With r²SCAN shifted to the HSE06 gap, we obtain for Bi1 Ga1 Pd2 Ti2 (No. 122) a refractive index at long wavelengths of 4.78, an electronic permittivity of 22.9, a refractive index at 589 nm of 4.85, a birefringence at long wavelengths of 0.021, a birefringence at 589 nm of 0.465 and an onset of direct absorption at 1 per μm of 1.09 eV.
Calculations on Lu4Al2O9 (P21/c) with r²SCAN yield a nearest neighbours (Al–O) of 1.72 Å and a nearest neighbours (Lu–O) of 2.16 Å.